First-principles data

At the r2SCAN level, rhombohedral FeMnO3 (R-3) shows a volume of 10 Å³/atom.

According to r2SCAN, cubic CdNi4Ho (F-43m) has a density of 10.19 g/cm³, an energy above competing phases of -45 meV/atom and a states at Fermi level of 0.50 per eV per atom.

At the PBE level, rhombohedral Mg3S2F2 (R-3m) shows a net moment of 0.0 μB/atom.

At the r2SCAN+rVV10 level, orthorhombic Be4CaBaN4 (Cccm) shows a density of 3.76 g/cm³, an energy above competing phases of 34 meV/atom and a cohesive energy of 5.14 eV/atom.